Simulation summary

Crystal & Case & Functional & Remark & Result \\
\hline
reaction [Hg(C2H5NO2)(OH)(H2O)]⁺ + C2H4NO2⁻ ⇌ [Hg(C2H4NO2)2] + 2 H2O in aqueous solution & ligand, in any protonation state: glycinate & r2SCAN-D4/SMD//B3LYP-D4 with 12 explicit outer waters & the same calculation in ωB97M-V/SMD missed its lab check; the method's mean absolute error on like measurements is 2.9 log units & log₁₀ K_bind (25 °C) 8.8 \\
an O vacancy with added S near the interface of amorphous ZrO2 on amorphous Al2O3 & 0.1 Å into the amorphous Al2O3 from interface 1 & r2SCAN & one site in one model; a metastable level in HSE06; the same calculation in HSE06 missed its lab check & (+2/+1) charge transition level above the a-ZrO2 VBM 1.75 eV; (+1/0) charge transition level above the a-ZrO2 VBM 1.09 eV \\
oxygen outdiffusion at the palladium (111) surface & the most weakly bound atom of an adsorbed layer of 15.1 O atoms/nm² (9 per cell), with the others left on the surface, from its most stable site up to 2.15 Å deep to that on the surface & BEEF-vdW on rescaled rev-vdW-DF2 geometries & not checked against measurements; a host atom moved far off its site; metastable, as a structure with a displaced host atom lies over 1 eV lower; the highest saddle may be that of a move along the surface; the saddle leads to a state with a displaced host atom; not the effective barrier, as the route passes a lower minimum that would trap the atom & transition-state energy relative to the initial state, excluding zero-point energy 1.56 eV \\
amorphous HfO2 with 6.7 OH groups/nm² & surface Hf atom (bonded to 6 O, and to F of the adsorbate; 3.3 Å below the adsorbate-free surface's top heavy atom) beside intact adsorbed CH2F2, coverage 0.84 per nm² & HSE06 ΔSCF on r2SCAN+rVV10 geometries & its lab check passed, but had no case like this; one small patch, and a learned potential made the glass; less sure for a transition metal in a compound & Hf 4f7/2 binding energy shift relative to the substrate peak 0.37 eV \\